We ran r2SCAN on r2SCAN+rVV10 geometries on a C atom (bonded to 3 H and C) of intact adsorbed EtNH2 on amorphous Al2O3 surface with OH at an areal density of 7.2 nm⁻² (coverage 0.90 per nm²) (remark: one small patch, and a learned potential made the glass; the surface is metastable, as it has a lower form) and found that its Bader charge of C (ground state) is 0.08 e, its Bader charge of C (with the core hole, counting its charge) is -1.11 e and its adsorbate's gain of Bader electrons with the core hole (which overstates the charge transfer) is 0.07.

When a C atom (in C5HF6O2; bonded to 3 F and C; C-F 1.32 to 1.41 Å, C-C 1.56 Å) of reacted hexafluoroacetylacetone (enol) (split into C5HF6O2 (on Hf and O) and H (on O)) on HfO2(001) (monoclinic, clean surface) (coverage 0.95 per nm²) is calculated with r2SCAN on r2SCAN+rVV10 geometries (remark: the surface is metastable, as it has a lower form; other products may be lower), the Bader charge of C (ground state) is 1.81 e.

When a C atom (bonded to 3 H and C, and to Ru of the surface) of intact adsorbed W(NtBu)2(NMe2)2 on bare Ru(0001) (coverage 0.63 per nm²) is calculated with r2SCAN on r2SCAN+rVV10 geometries (remark: partly dissociated, with a bond stretched by over 18%; at best metastable, as a reacted form is lower), the Bader charge of C (ground state) is -0.10 e, the Bader charge of C (with the core hole, counting its charge) is -1.12 e and the adsorbate's gain of Bader electrons with the core hole (which overstates the charge transfer) is 0.56.